[DFT-HSE06] CuAu3Mg4 (R-3m, No. 166), neutral Mg-on-Cu antisite, 32-atom cell, from the pure elements (remark: doubtful: it includes the strain energy of another functional's geometry): E_form = 0.13 eV
[DFT-r2SCAN] MoV2 (I4/mmm, No. 139), (110) surface plane, 6.4 Å film: mean nearest-neighbour (NN) spacing = 2.564 Å, separation of the film's two opposite outermost atomic planes = 4.324 Å, closest atom–atom distance = 2.541 Å